Relaxed structures from a DFT study of Al on Sc's site next to F on O's site in Sc2O3 (Ia-3)

They can include metastable forms, forms that only their symmetry keeps from distorting, and reference structures, such as a clean host or a free molecule. Many lattices were held, and may come from another functional. Learned potentials proposed many of the starting structures, and made any amorphous part.

A supercell with the defect (1 Al, 1 F, 47 O and 31 Sc atoms, charge +1), relaxed in r2SCAN:
80
Lattice="0 9.8337 0 0 0 -9.8337 -9.8337 0 0" pbc="T T T"
Sc -2.449 2.082 -9.814
Sc -7.39 2.785 -9.816
Sc -7.318 7.741 -9.785
Al -0.053 0.128 -9.713
O -1.284 8.629 -9.014
O -6.29 1.292 -8.895
O -3.513 3.628 -8.891
O -8.437 6.245 -8.905
O -0.849 1.345 -8.559
O -3.968 6.328 -8.55
O -8.595 9.03 -8.608
O -8.896 3.547 -8.541
O -1.282 5.904 -8.458
O -5.879 8.44 -8.534
O -3.606 0.937 -8.441
O -6.212 3.975 -8.447
Sc -9.818 7.417 -7.78
Sc -4.909 2.471 -7.724
Sc -7.043 0.026 -7.387
Sc -7.725 4.932 -7.375
Sc -2.803 4.933 -7.382
Sc -2.079 9.827 -7.386
Sc -9.82 2.459 -7.023
Sc -4.918 7.371 -7.015
O -8.542 0.93 -6.292
O -1.283 3.974 -6.324
O -6.207 5.862 -6.304
O -3.622 8.899 -6.317
O -5.861 1.395 -6.208
O -3.972 3.535 -6.208
O -8.893 6.33 -6.217
O -0.932 8.449 -6.237
O -1.385 1.286 -5.871
O -8.434 3.627 -5.863
O -3.53 6.212 -5.858
O -6.326 8.555 -5.858
Sc -4.911 0.001 -4.92
Sc -0.001 0.002 -4.914
Sc -7.366 2.117 -4.917
Sc -2.458 2.806 -4.924
Sc -9.829 4.898 -4.936
Sc -4.916 4.917 -4.917
Sc -7.374 7.027 -4.91
Sc -2.475 7.737 -4.937
O -3.515 1.283 -3.967
O -6.298 3.622 -3.974
O -1.396 6.197 -3.996
O -8.445 8.543 -3.894
O -8.889 1.397 -3.604
O -0.941 3.504 -3.622
O -5.866 6.3 -3.621
O -3.979 8.442 -3.624
O -6.212 0.942 -3.507
O -3.624 3.977 -3.525
O -8.556 5.842 -3.528
O -1.293 8.884 -3.542
Sc -0.062 7.314 -2.886
Sc -4.898 2.465 -2.805
Sc -7.718 0.059 -2.471
Sc -7.026 4.895 -2.455
Sc -2.108 4.893 -2.46
Sc -2.792 9.817 -2.436
Sc -0.024 2.418 -2.067
Sc -4.927 7.366 -2.109
O -8.547 3.919 -1.39
O -3.613 5.864 -1.393
O -6.271 8.889 -1.374
O -1.237 0.81 -1.262
O -3.947 1.391 -1.284
O -5.863 3.508 -1.283
O -0.912 6.31 -1.311
F -8.997 8.439 -1.269
O -1.392 3.603 -0.935
O -6.312 6.206 -0.933
O -3.56 8.544 -0.936
O -8.556 1.173 -0.827
Sc -4.911 0.015 0
Sc -9.829 4.914 -0.003
Sc -4.908 4.913 0
Sc -2.441 7.055 -0.018

A supercell with the defect (1 Al, 1 F, 47 O and 31 Sc atoms, charge +1), relaxed in HSE06:
80
Lattice="0 9.8337 0 0 0 -9.8337 -9.8337 0 0" pbc="T T T"
Sc -4.912 0.014 -9.833
Sc -2.454 2.085 -9.815
Sc -7.389 2.787 -9.813
Sc -7.315 7.736 -9.786
Al -0.06 0.145 -9.696
O -1.286 8.632 -9.008
O -6.288 1.294 -8.892
O -3.517 3.628 -8.887
O -8.438 6.248 -8.901
O -0.857 1.354 -8.551
O -3.966 6.327 -8.551
O -8.596 9.029 -8.613
O -8.894 3.552 -8.54
O -1.283 5.908 -8.462
O -5.882 8.444 -8.532
O -3.606 0.941 -8.443
O -6.212 3.973 -8.448
Sc -9.82 7.418 -7.782
Sc -4.909 2.472 -7.721
Sc -7.043 0.028 -7.386
Sc -7.725 4.934 -7.375
Sc -2.803 4.933 -7.381
Sc -2.083 9.83 -7.382
Sc -9.819 2.464 -7.018
Sc -4.918 7.372 -7.016
O -8.542 0.934 -6.288
O -1.284 3.972 -6.32
O -6.207 5.864 -6.302
O -3.623 8.896 -6.314
O -5.864 1.393 -6.207
O -3.97 3.537 -6.208
O -8.891 6.328 -6.22
O -0.935 8.453 -6.239
O -1.384 1.288 -5.872
O -8.435 3.627 -5.864
O -3.533 6.213 -5.862
O -6.324 8.554 -5.862
Sc -4.912 0.001 -4.919
Sc -0.001 0.002 -4.915
Sc -7.366 2.117 -4.915
Sc -2.459 2.805 -4.921
Sc -9.829 4.898 -4.936
Sc -4.917 4.917 -4.916
Sc -7.374 7.027 -4.914
Sc -2.476 7.735 -4.937
O -3.518 1.283 -3.963
O -6.298 3.622 -3.97
O -1.396 6.195 -3.998
O -8.447 8.543 -3.906
O -8.886 1.392 -3.598
O -0.943 3.505 -3.62
O -5.869 6.298 -3.621
O -3.976 8.444 -3.624
O -6.213 0.943 -3.509
O -3.625 3.973 -3.527
O -8.555 5.843 -3.534
O -1.293 8.88 -3.545
Sc -0.059 7.31 -2.892
Sc -4.9 2.465 -2.804
Sc -7.715 0.052 -2.475
Sc -7.027 4.897 -2.455
Sc -2.11 4.893 -2.461
Sc -2.792 9.815 -2.436
Sc -0.022 2.419 -2.065
Sc -4.926 7.365 -2.111
O -8.546 3.918 -1.387
O -3.613 5.867 -1.391
O -6.267 8.888 -1.372
O -1.24 0.815 -1.256
O -3.946 1.388 -1.285
O -5.866 3.511 -1.283
O -0.916 6.306 -1.316
F -8.951 8.401 -1.292
O -1.391 3.602 -0.938
O -6.308 6.206 -0.937
O -3.562 8.543 -0.939
O -8.56 1.172 -0.828
Sc -9.83 4.915 -0.004
Sc -4.909 4.913 0.001
Sc -2.443 7.055 -0.021

A supercell with the defect (1 Al, 1 F, 47 O and 31 Sc atoms, charge +1), relaxed in PBEsol:
80
Lattice="0 9.8337 0 0 0 -9.8337 -9.8337 0 0" pbc="T T T"
Sc -2.451 2.079 -9.816
Sc -7.388 2.793 -9.815
Sc -7.311 7.743 -9.779
Al -0.051 0.126 -9.717
O -1.29 8.625 -9.005
O -6.288 1.292 -8.892
O -3.517 3.627 -8.889
O -8.439 6.244 -8.902
O -0.856 1.349 -8.556
O -8.589 9.021 -8.605
O -8.894 3.551 -8.541
O -1.283 5.905 -8.46
O -3.967 6.324 -8.549
O -5.878 8.442 -8.531
O -3.606 0.939 -8.445
O -6.211 3.973 -8.449
Sc -9.82 7.414 -7.784
Sc -4.909 2.471 -7.728
Sc -7.037 0.027 -7.383
Sc -7.731 4.932 -7.375
Sc -2.809 4.932 -7.381
Sc -2.075 9.828 -7.384
Sc -9.821 2.46 -7.017
Sc -4.918 7.37 -7.008
O -8.542 0.932 -6.289
O -1.284 3.972 -6.32
O -6.208 5.863 -6.299
O -3.623 8.898 -6.313
O -5.863 1.392 -6.207
O -3.971 3.537 -6.208
O -8.892 6.324 -6.218
O -0.933 8.452 -6.237
O -1.383 1.286 -5.872
O -8.436 3.626 -5.865
O -3.532 6.212 -5.86
O -6.322 8.553 -5.86
Sc -4.911 0.001 -4.92
Sc -0.001 0.001 -4.915
Sc -7.367 2.112 -4.918
Sc -2.458 2.811 -4.923
Sc -9.828 4.897 -4.937
Sc -4.917 4.916 -4.916
Sc -7.374 7.021 -4.91
Sc -2.476 7.742 -4.937
O -3.52 1.284 -3.965
O -6.297 3.622 -3.971
O -1.394 6.196 -3.997
O -8.447 8.542 -3.897
O -8.888 1.395 -3.605
O -0.943 3.508 -3.621
O -5.868 6.297 -3.62
O -3.978 8.445 -3.624
O -6.213 0.944 -3.511
O -3.624 3.975 -3.528
O -8.555 5.843 -3.533
O -1.295 8.881 -3.547
Sc -0.064 7.31 -2.892
Sc -4.899 2.466 -2.811
Sc -7.719 0.059 -2.477
Sc -7.02 4.896 -2.455
Sc -2.104 4.893 -2.46
Sc -2.799 9.817 -2.439
Sc -0.022 2.423 -2.064
Sc -4.926 7.365 -2.103
O -8.547 3.921 -1.387
O -3.613 5.866 -1.389
O -6.27 8.886 -1.37
O -1.241 0.82 -1.267
O -3.947 1.388 -1.286
O -5.864 3.513 -1.283
O -0.914 6.305 -1.314
F -8.995 8.445 -1.271
O -1.39 3.604 -0.937
O -6.307 6.206 -0.934
O -3.561 8.544 -0.939
O -8.549 1.18 -0.836
Sc -4.91 0.016 0
Sc -9.829 4.914 -0.002
Sc -4.908 4.913 0.001
Sc -2.444 7.048 -0.017

A supercell with the defect (1 Al, 1 F, 47 O and 31 Sc atoms, charge +1), relaxed in RPBE:
80
Lattice="0 9.8337 0 0 0 -9.8337 -9.8337 0 0" pbc="T T T"
Sc -2.447 2.081 -9.813
Sc -7.391 2.785 -9.817
Sc -7.314 7.74 -9.781
Al -0.047 0.12 -9.723
O -1.295 8.629 -9.016
O -6.297 1.288 -8.898
O -3.504 3.631 -8.894
O -8.43 6.241 -8.908
O -0.846 1.354 -8.565
O -3.971 6.336 -8.554
O -8.594 9.028 -8.594
O -8.899 3.541 -8.545
O -5.874 8.432 -8.536
O -3.609 0.933 -8.434
O -6.207 3.978 -8.439
O -1.278 5.902 -8.448
Sc -9.816 7.417 -7.779
Sc -4.909 2.471 -7.725
Sc -7.043 0.025 -7.385
Sc -7.726 4.933 -7.376
Sc -2.803 4.933 -7.382
Sc -2.077 9.824 -7.389
Sc -9.82 2.458 -7.023
Sc -4.918 7.37 -7.013
O -8.546 0.926 -6.297
O -1.279 3.976 -6.333
O -6.204 5.859 -6.31
O -3.627 8.902 -6.325
O -5.857 1.403 -6.204
O -3.975 3.527 -6.204
O -8.897 6.338 -6.213
O -0.928 8.441 -6.233
O -1.393 1.281 -5.87
O -8.425 3.63 -5.861
O -3.521 6.208 -5.855
O -6.336 8.559 -5.855
Sc -4.91 0.002 -4.921
Sc -0.001 0.001 -4.914
Sc -7.366 2.117 -4.918
Sc -2.458 2.806 -4.925
Sc -9.828 4.897 -4.937
Sc -4.917 4.917 -4.917
Sc -7.375 7.028 -4.908
Sc -2.476 7.739 -4.938
O -3.505 1.279 -3.969
O -6.307 3.626 -3.976
O -1.405 6.194 -4.001
O -8.437 8.545 -3.892
O -8.892 1.406 -3.609
O -0.937 3.496 -3.626
O -5.864 6.307 -3.625
O -3.984 8.435 -3.628
O -6.205 0.94 -3.499
O -3.627 3.98 -3.519
O -8.56 5.838 -3.52
O -1.291 8.888 -3.538
Sc -0.065 7.312 -2.887
Sc -4.897 2.467 -2.805
Sc -7.715 0.065 -2.473
Sc -7.027 4.895 -2.454
Sc -2.108 4.893 -2.459
Sc -2.792 9.818 -2.437
Sc -0.026 2.419 -2.068
Sc -4.928 7.366 -2.108
O -8.552 3.923 -1.399
O -3.617 5.862 -1.401
O -6.271 8.888 -1.38
O -1.232 0.808 -1.276
O -3.949 1.399 -1.282
O -5.861 3.499 -1.278
O -0.909 6.315 -1.308
F -9.024 8.448 -1.251
O -1.401 3.606 -0.933
O -6.322 6.201 -0.93
O -3.554 8.548 -0.934
O -8.54 1.176 -0.827
Sc -4.911 0.017 -0.001
Sc -9.83 4.913 -0.002
Sc -4.908 4.912 0
Sc -2.442 7.054 -0.016
